Calculated properties

1. RuSi (ruthenium monosilicide) in Pm-3m, #221, random substitution of silicon by chlorine, concentration 12% on the silicon sublattice, 6.1 per 100 sites overall: DFT-PBEsol typical Cl–Cl NN distance 3.18 Å, typical interatomic distance from chlorine to the closest silicon atom 2.85 Å, typical interatomic distance from chlorine to the closest ruthenium atom 2.34 Å, typical Si–Si NN distance 2.88 Å, typical interatomic distance from silicon to the closest ruthenium atom 2.45 Å, typical Ru–Ru NN distance 2.87 Å